Calculated properties

Q: What does r²SCAN+rVV10 give for As on the Cd site in ordered Mg$_{0.75}$Cd$_{0.25}$Te in P-43m, cubic (chemically ordered alloy)?
A: The Q$_{Bader}$(As), q = +1 is 0.31 e, the Q$_{Bader}$(As), q = 0 is 0.16 e and the Q$_{Bader}$(As), q = -1 is -0.20 e.